Calculated properties

1. LaRb2CsF6 (010) surface (space group #12), slab thickness = 7.0 Å: r2SCAN+SOC (remark: doubtful: it includes the strain energy of another functional's geometry) surface formation energy 0.2 J/m^2
2. Pd4Mn (001) surface (space group #87), slab thickness = 7.8 Å: vdW-DF-C09 (remark: not the ground state; doubtful: it includes the strain energy of another functional's geometry) surface formation energy 2.1 J/m^2
3. NaLaTiO4 (space group P4/nmm), (100) surface, 3.7 Å film: r2SCAN+D3(BJ) surface formation energy 1.0 J/m^2
4. In2Au4Sb (10-11) surface (space group #166), slab thickness = 9.4 Å: PET-MAD-S 1.6 (machine-learned potential) surface formation energy 0.5 J/m^2
5. PdSeI2 (100) surface (space group #2), slab thickness = 12.3 Å: SCAN+rVV10 (remark: doubtful: it includes the strain energy of another functional's geometry) surface formation energy 0.4 J/m^2
6. CaCu4P2 (space group P42/mnm), (001) surface, 7.5 Å film: DFT-PBEsol surface formation energy 1.2 J/m^2
7. CoLaSr (100) surface (space group #63), slab thickness = 3.9 Å: DFT-HSE06 (remark: doubtful: it includes the strain energy of another functional's geometry) surface formation energy 0.6 J/m^2
8. Al5PAsSb3 (11-20) surface (space group #160), slab thickness = 6.3 Å: DFT (LDA) (remark: doubtful: it includes the strain energy of another functional's geometry) surface formation energy 0.8 J/m^2
9. Co2IrTi3 (10-10) surface (space group #164), slab thickness = 7.3 Å: DFT-PBEsol surface formation energy 2.4 J/m^2
10. In5NiRh4 (101) surface (space group #123), slab thickness = 9.2 Å: DFT-HSE06 (remark: doubtful: it includes the strain energy of another functional's geometry) surface formation energy 1.8 J/m^2
11. PdRh2Mg6 (10-10) surface (space group #164), slab thickness = 7.8 Å: DFT-HSE06 (remark: doubtful: it includes the strain energy of another functional's geometry) surface formation energy 1.3 J/m^2
12. Al3V2 (110) surface (space group #83), slab thickness = 8.5 Å: optB86b-vdW (remark: doubtful: it includes the strain energy of another functional's geometry) surface formation energy 2.3 J/m^2
13. CoMn3 (0001) surface (space group #194), slab thickness = 3.9 Å: PET-OMat-S (machine-learned potential) surface formation energy 2.6 J/m^2
14. CoMo4Nb5 (110) surface (space group #123), slab thickness = 4.5 Å: PET-OMat-S (machine-learned potential) surface formation energy 2.3 J/m^2
15. RhZrAs (110) surface (space group #216), slab thickness = 4.3 Å: DFT-r2SCAN surface formation energy 1.7 J/m^2
16. SnRh2Mg4Ge (11-20) surface (space group #187), slab thickness = 4.4 Å: DFT-r2SCAN surface formation energy 1.1 J/m^2
17. AgAu2 (100) surface (space group #62), slab thickness = 8.7 Å: r2SCAN+SOC surface formation energy 1.1 J/m^2
18. GaRh5Y6 (001) surface (space group #71), slab thickness = 21.7 Å: r2SCAN+rVV10 surface formation energy 1.5 J/m^2
19. ScYCS (11-20) surface (space group #160), slab thickness = 5.3 Å: DFT-r2SCAN surface formation energy 1.9 J/m^2
20. ZnScLa2 (110) surface (space group #99), slab thickness = 10.0 Å: DFT-r2SCAN surface formation energy 0.8 J/m^2
21. Sn2CaK2S4 (010) surface (space group #12), slab thickness = 6.0 Å: vdW-DF (remark: doubtful: it includes the strain energy of another functional's geometry) surface formation energy 0.4 J/m^2
22. Ni4Co4Fe (001) surface (space group #139), slab thickness = 5.2 Å: r2SCAN+rVV10 (remark: doubtful: it includes the strain energy of another functional's geometry) surface formation energy 2.9 J/m^2
23. ZrHfN2 (010) surface (space group #59), slab thickness = 4.5 Å: DFT-r2SCAN surface formation energy 1.6 J/m^2
24. AlAsO4 (aluminum arsenate) (space group #65), (100)-oriented surface, slab thickness = 12.0 Å: DFT (LDA) (remark: doubtful: it includes the strain energy of another functional's geometry) surface formation energy 2.6 J/m^2
25. Ti4HfC2N3 (110) surface (space group #107), slab thickness = 8.6 Å: DFT-r2SCAN surface formation energy 1.5 J/m^2
26. NiYP2 (100) surface (space group #119), slab thickness = 9.4 Å: r2SCAN+rVV10 surface formation energy 1.9 J/m^2
27. AgNiSc2 (110) surface (space group #123), slab thickness = 6.7 Å: DFT-HSE06 (remark: doubtful: it includes the strain energy of another functional's geometry) surface formation energy 1.2 J/m^2
28. ZrTl2Br6 (001) surface (space group #12), slab thickness = 12.2 Å: DFT-PBEsol surface formation energy 0.1 J/m^2
29. IrZrSi (100) surface (space group #62), slab thickness = 6.5 Å: vdW-DF2 (remark: doubtful: it includes the strain energy of another functional's geometry) surface formation energy 2.3 J/m^2
30. Pt5Ti3 (110) surface (space group #123), slab thickness = 9.3 Å: DFT-HSE06 (remark: doubtful: it includes the strain energy of another functional's geometry) surface formation energy 1.7 J/m^2
31. SnAg3 (10-10) surface (space group #194), slab thickness = 10.3 Å: MACE-MPA-0 (machine-learned potential) surface formation energy 0.5 J/m^2
32. AgAu4Pd4 (100) surface (space group #139), slab thickness = 4.2 Å: rev-vdW-DF2 (remark: doubtful: it includes the strain energy of another functional's geometry) surface formation energy 1.6 J/m^2